Calculated properties

Al-doped rutile TiO₂ with 2 Al replacing Ti and 1 O vacancy per 16 formula units (lowest arrangement found, (110) film strained 50% of the way to the lattice of SnO2, space group Cm, the ideal rutile cell's axes a ≤ b, single domain at 0 K and fixed strain) was studied in r2SCAN+rVV10 with PBEsol's Born charges and ε∞ (remark: this method missed its lab check; the rutile cell can't hold a distortion that may lower it; for one orientation of the dopants; the cell is polar, so this may be a frozen ferroelectric's response; undoped rutile TiO2 comes out much too soft), where its minimum principal static relative permittivity equals 44.0, its second-largest principal static dielectric constant equals 126 and its highest principal value of the static permittivity tensor equals 185.
Interstitial H (charge -1; 3.0 Å into the Si from the interface; nearest its centre are H at 0.0 Å, Si at 1.7 Å and Si at 2.3 Å) in a stack of SiO2 on Si(111) was studied in PBEsol on HSE06 geometries (remark: atoms' shifts narrowly missed their lab check; one small model of the interface), where its initial-state contribution to the defect-induced O 1s binding-energy shift of an atom 4.0 Å from the defect's center equals -0.47 eV, its defect-induced Si 2p core-level binding energy shift (initial-state approximation, single atom at 4.3 Å from the defect centre, lower-valued of 2 groups there) equals -0.62 eV, its initial-state ΔBE(Si 2p) due to the defect (single atom, higher ΔBE of 2 site types 4.3 Å from defect center) equals -0.31 eV and its mean defect-induced chemical shift of the silicon 2p binding energy (initial state, 3 atoms at 4.4 Å from the defect centre) equals -0.30 eV.
the gas-phase dissociative ionization e⁻ + Ta(NtBu)(NEt2)2 → Ta(NEt2)2 + NtBu⁺ (rearranged) + 2 e⁻ was studied in r2SCAN-D4//ωB97X-D3(BJ) (remark: not checked against measurements), where its thermochemical threshold at 0 K equals 11.78 eV.
the aqueous conversion of [Nb(C6H6O7)(OH)3] (distorted octahedral, singlet, ligand bound by 1 alcohol O and 2 carboxyl O, protonated at carboxyl O ×2) to [Nb(C6H6O7)(OH)3(H2O)] (octahedral, singlet, ligand bound by 1 alcohol O and 1 carboxyl O, protonated at carboxyl O ×2) (balanced by liquid water; ligand, in any protonation state: citrate) was studied in ωB97M-V/SMD//B3LYP-D4 with no outer waters (remark: not checked against measurements), where its standard Gibbs energy difference (products − reactants) at 25 °C equals 7.1 kJ/mol.
(La, Al) co-substituted perovskite SrTiO₃ (6 La on Sr sites and 6 Al on Ti sites per 8 formula units) (one quasi-random cell, stress-free, space group Ama2, pseudocubic axes a ≤ b ≤ c) was studied in PBEsol on r2SCAN+rVV10 geometries (remark: not checked against measurements), where its a-axis Born effective charge averaged over the O atoms equals -2.59 e, its avg. O Born effective charge (BEC, bb component) equals -2.57 e and its avg. O Born effective charge (BEC, cc component) equals -2.57 e.
SiH₃F* ⟶ SiH₃* + F* at the Ni-terminated (100) facet of δ-phase Ni₂Si (lattice constants b < a < c) was studied in RPBE//rev-vdW-DF2 (remark: not checked against measurements), where its reaction energy relative to isolated adsorbed species, without coadsorbate interactions equals 0.29 eV.
Within r2SCAN-D4//ωB97X-D3(BJ), the gas-phase ion-pair formation e⁻ + Ru(EtCp)Me(CO) → Ru(EtCp)Me⁻ + CO⁺ + e⁻ (remark: not checked against measurements; a ground state's spin is unsure) is found to have a thermochemical threshold at 0 K of 15.75 eV.
oxygen vacancy with incorporated sulfur near the interface between amorphous Al₂O₃ and the amorphous InGa₃Zn₂O₈ beneath it (z = 0.7 Å into amorphous Al₂O₃, with z = 0 at interface 1) was studied in HSE06 (remark: one site in one model; one charge is only metastable; includes a wider rearrangement of the stack; an unsure charge correction; its depth differs with its charge; this method missed its lab check), where its +2/+1 CTL referenced to the VBM of amorphous InGa₃Zn₂O₈ equals 4.47 eV.
the gas-phase dissociative ionization e⁻ + Se(SiMe3)F → Se(SiMe3) + F⁺ + 2 e⁻ was studied in PBE0-D3(BJ)//ωB97X-D3(BJ) (remark: not checked against measurements), where its thermochemical threshold at 0 K equals 20.67 eV.
Cl_O in a-InGaZnO₄ (at the oxygen site bound to gallium at 1.89 and 1.89 Å and to indium at 2.20 Å before defect formation) was studied in HSE06 (remark: a learned potential made the glass; not checked against measurements; one site in one model), where its (+1/−1) charge transition level below the CBM equals -0.78 eV.
wurtzite AlN with Gd on 41.7% of the cation sites (stress-free, one quasi-random Al28Gd20N48 cell) was studied in r2SCAN, where its piezoelectrically stiffened longitudinal sound velocity along the c axis equals 6.35 km/s.
the gas-phase reaction BiH2(NHtBu) → BiH + tBuNH2 was studied in CCSD(T)//PBE0-D3(BJ) (remark: not checked against measurements; the products need a change of spin), where its one-step enthalpy of the transition state relative to the reactants at 298 K equals 136.9 kJ/mol.
Within HSE06-D3(BJ)//r2SCAN+rVV10, the reaction [C2H3O2]* + MoO2(acac)2 → acac* + [C2H3O2]MoO2(acac) (MoO2(acac)2 = bis(acetylacetonato)dioxomolybdenum) at a full inhibitor layer of acetic acid (bound by AcOH + NH2* → C2H3O2* + NH3; 4.3 per nm²), less one molecule per cell, on NH₂/NH-terminated amorphous Si₃N₄ (4.3 NH₂/nm², 4.3 NH/nm²) (1.16 nm² surface unit cell) (remark: not checked against measurements; a higher saddle may lie on the way; a structure isn't fully relaxed; crowded by its periodic images; from a constrained structure, not a true saddle; its edge-sharing tetrahedra may be unusually reactive; one patch of a glass that a learned potential made; the slab has a lower form) is found to have an energy barrier with respect to the adsorbed state of 3.69 eV.
polar orthorhombic (Pca21) HfO2 with Er on 6.25% of the cation sites and compensating vacancies on 1.56% of the O sites ((111) film at -2% biaxial strain, one quasi-random Hf30Er2O63 cell) was studied in LDA (remark: not checked against measurements; 4f levels left out), where its calculated electronic band gap (counting any defect levels) equals 3.30 eV.
H2O2 adsorbed on bare Cu(111) (coverage 1.14 per nm², intact) was studied in r2SCAN+rVV10 (remark: at best metastable, as a reacted form is lower in r2SCAN+rVV10), where its distortion energy of the surface on adsorption equals 0.03 eV, its adsorbate distortion energy equals 0.01 eV, its interaction energy of the deformed adsorbate and surface equals -0.56 eV, its non-local dispersion part of the adsorption energy equals -0.17 eV, its ΔZPE of adsorption equals 0.02 eV and its highest-frequency harmonic mode of the adsorbate equals 3657 1/cm.
Within r2SCAN, an In atom (bonded to 5 O at 2.09 to 2.36 Å) in amorphous oxide with a metal composition of In:Ga:Zn = 5:1:6 (quenched sample no. 3, free of defects) (remark: such values missed their lab check, which had only other elements; a learned potential made the glass) is found to have a ¹¹⁵In quadrupolar coupling constant C_Q of 216 MHz and an asymmetry parameter η of the electric field gradient tensor of 0.33.